DFT results

[HSE] TaScO4 (P-4m2, no. 115): calculated direct gap Eg,dir = 4.397 eV
[HSE06@PBE] hexagonal CdSe, ε_biax = +1.6% in the (0001) plane, all other strains zero: calculated direct gap Eg,dir = 1.376 eV [lab value: unstrained CdSe (P63mc): band gap = 1.8 eV (295 K)]
[HSE06@PBE] Al2TlKF8 (Cmmm, no. 65): calculated direct gap Eg,dir = 7.228 eV
[GW (G₀W₀@LDA)] AlGaSb2 (P3m1, no. 156), under an applied pressure of 20 GPa: calculated direct gap Eg,dir = 1.608 eV